beta-Si3N4 (space group P63/m), C on Si's site, charge +1, spin 1/2, about Cs symmetry, nucleus: N with 3 Si at 1.73 to 1.75 Å, 2.77 Å from the atom with the most spin, mean of 2 alike
functional: HSE06 hybrid DFT
¹⁴N principal hyperfine coupling constant (smallest in magnitude): 2.59 MHz
¹⁴N principal hyperfine coupling constant (middle by magnitude): 2.60 MHz
largest-magnitude principal component of the nitrogen-14 hyperfine interaction: 14.3 MHz
core-polarization contribution to the ¹⁴N isotropic hyperfine coupling constant: -3.71 MHz